Calculations on C at the O position neighboring S at the O position in low quartz (SiO2) (charge state +1, C1 symmetry) with PBEsol at r2SCAN's lattice yield a C-S bond distance at the defect site of 1.748 Å.